First-principles data

the N_O substitutional defect near the SiO2/GaN interface, polar-face model (depth 2.0 Å in a-SiO2 from interface 2 (N-face GaN (000-1) against SiO2), site coordinated by 1 Ga and 1 Si) was studied in HSE (remark: one site in one model; this method missed its lab check; includes rebonding), where its vertical charge transition level above the GaN VBM (charge 0 → -1) equals 3.99 eV, its reorganization energy in the final charge state, q = 0 → -1 equals 2.02 eV, its vertical charge transition level above the GaN VBM (charge -1 → 0) equals 0.90 eV, its reorganization energy in the final charge state, q = -1 → 0 equals 1.07 eV and its configuration-coordinate difference ΔQ between the 0 and -1 charge states equals 13.6 amu^½ Å. N vacancy close to the GaN(0001)/Al2SiO5 interface (6.1 Å deep in GaN from interface 2, the N-polar (000-1) face of GaN in contact with Al2SiO5, 4-fold Ga coordinated) was studied in HSE (remark: one site in one model; one charge is only metastable; this method missed its lab check; includes rebonding), where its vertical charge transition level above the GaN VBM (charge +1 → 0) equals 3.98 eV, its reorganization energy in the final charge state, q = +1 → 0 equals 0.60 eV, its vertical charge transition level above the GaN VBM (charge 0 → +1) equals 2.30 eV, its reorganization energy in the final charge state, q = 0 → +1 equals 1.09 eV and its configuration-coordinate difference ΔQ between the +1 and 0 charge states equals 9.0 amu^½ Å. Within HSE, a near-interface V_N in a pseudomorphic Al0.5Ga0.5N/GaN(0001) heterostructure (0.9 Å into GaN from interface 2, N-polarity (000-1) face of GaN touching Al0.5Ga0.5N, 1 bonds to Al and 3 to Ga) (remark: one site in one model; one charge is only metastable; this method missed its lab check) is found to have a vertical charge transition level above the GaN VBM (charge -1 → 0) of 2.58 eV, a reorganization energy in the final charge state, q = -1 → 0 of 0.78 eV and a configuration-coordinate difference ΔQ between the 0 and -1 charge states of 2.8 amu^½ Å. O vacancy close to the GaN(0001)/HfO2 interface (3.3 Å into amorphous HfO2 from interface 1 (Ga face, (0001), of GaN), site bonded to 4 Hf) was studied in HSE (remark: one site in one model; one charge is only metastable; the glass itself may hold the carrier; not converged with the cell's size; this method missed its lab check; includes rebonding), where its vertical charge transition level above the GaN VBM (charge -1 → 0) equals 2.88 eV, its reorganization energy in the final charge state, q = -1 → 0 equals 1.06 eV and its configuration-coordinate difference ΔQ between the 0 and -1 charge states equals 16.0 amu^½ Å.